| Crystal | Space group | Case | Theory | E_strain [meV/atom] | Mean in-plane stress σ_∥ (positive = tensile) [GPa] |
|---|---|---|---|---|---|
| ZnO | P3m1 | +1.2% biaxial strain in the (0001) plane | r²SCAN | 2.552 | 2.875 |